formula  symmetry  case  functional  remark  formation energy [eV]
CSi10Sn  Pm, No. 6  neutral Si antisite on the Sn site, supercell size: 72 atoms, reference: pure elements  r²SCAN  -  -0.56
La2ScPt3Si4  P-4m2  neutral Sc-on-Pt antisite (4-fold site), 30-atom cell, from the pure elements  optB88-vdW  doubtful: it includes the strain energy of another functional's geometry  1.77
B3SnTa4  P63/mmc, No. 194  neutral missing Ta atom (6-fold site), supercell size: 48 atoms, reference: pure elements  PBEsol  -  7.53
LaPSZn  R-3m, No. 166  neutral Zn antisite on the La site, supercell size: 32 atoms, reference: pure elements  MS1  doubtful: it includes the strain energy of another functional's geometry  4.78
Cd2F5K  Immm, No. 71  neutral interstitial H atom, supercell size: 32 atoms, reference: pure elements  PBEsol  -  0.86
Al3AsIn4Sb6  Cm, No. 8  neutral interstitial As, supercell size: 42 atoms, reference: pure elements  MACE-MPA-0 (machine-learned potential)  -  1.22
S5Se3Sn3Ti  P1, No. 1  neutral missing Se atom (site 2 of 3), supercell size: 24 atoms, reference: pure elements  optB88-vdW  doubtful: it includes the strain energy of another functional's geometry  1.01
Y2Ir4GaGe3  P-4m2  neutral Y vacancy, 30-atom cell, from the pure elements  r²SCAN  -  4.39
Ba3Ga2  P4/mbm, No. 127  neutral missing Ga atom, in the barium-rich limit, using a cell of 40 atoms  r²SCAN  -  0.10
AgAl6  I4/mmm  neutral Al vacancy (site 3 of 3), 35-atom cell, Ag-rich  MS-PBEl  -  0.66
AuNi4Tb  F-43m, No. 216  neutral Au antisite on the Ni site, supercell size: 24 atoms, reference: pure elements  PBEsol  -  0.06
RbK2I3  P-3m1  neutral I vacancy (next to 3 K and 3 Rb), 24-atom cell, from the pure elements  HSE06  doubtful: it includes the strain energy of another functional's geometry  3.80